DFT results

1. amorphous Al2O3 with 7.2 OH per nm², reaction O-[C2H6ClSi]* + MoO2Cl2 → O-MoOCl2(O[C2H6ClSi])* at a full inhibitor layer of dichlorodimethylsilane (bound by SiMe2Cl2 + H* → SiC2H6Cl* + HCl; 3.6 per nm²), less one molecule per cell,, 1.11 nm² cell: r²SCAN+rVV10 (remark: not checked against measurements; one patch of a glass that a learned potential made; the slab has a lower form) energy of the transition state with respect to the separated reactants 0.17 eV, activation barrier relative to the adsorbed state 0.82 eV, reaction energy to the adsorbed products, relative to the separated reactants -1.12 eV
2. amorphous TiO2 surface with an OH density of 4.1 nm⁻², reaction [C6H5N]H* + Ru(EtCp)2 → [C6H5N]Ru(EtCp)* + EtCpH (Ru(EtCp)2 = bis(ethylcyclopentadienyl)ruthenium) at a full inhibitor layer of aniline (bound by aniline + OH* → C6H6N* + H2O; 2.7 per nm²), 1.46 nm² supercell: r²SCAN+rVV10 (remark: not checked against measurements; an unconfirmed saddle; one patch of a glass that a learned potential made) energy of the transition state with respect to the separated reactants 1.39 eV, activation barrier relative to the adsorbed state 2.49 eV
3. clean W(110), reaction HfCp(NMe2)3 → Hf(C5H5)(NMe2)2* + NMe2* (HfCp(NMe2)3 = (cyclopentadienyl)tris(dimethylamido)hafnium) at a full inhibitor layer of octylphosphonic acid (bound by OctPO3H2 → PC8H18O3* + ½ H2; 5.4 per nm²), 1.48 nm² supercell: r²SCAN+rVV10 (remark: not checked against measurements; a structure isn't fully relaxed; a surface atom is drawn up, over an unknown barrier; from a constrained structure, not a true saddle; its electronic state is in doubt) energy of the transition state with respect to the separated reactants 13.36 eV, activation barrier relative to the adsorbed state 13.93 eV, increase in TS energy caused by the inhibitor, relative to the uninhibited surface, each at its best site 16.33 eV
4. clean Ru(0001), reaction RuO4 → RuO3* + O* at a full inhibitor layer of isopropanol (bound by iPrOH → C3H7O* + ½ H2; 3.8 per nm²), less one molecule per cell,, 1.57 nm² supercell: rev-vdW-DF2//r²SCAN+rVV10 (remark: not checked against measurements; an unconfirmed saddle) energy of the transition state with respect to the separated reactants -4.78 eV, increase in TS energy caused by the inhibitor, relative to the uninhibited surface, each at its best site -0.24 eV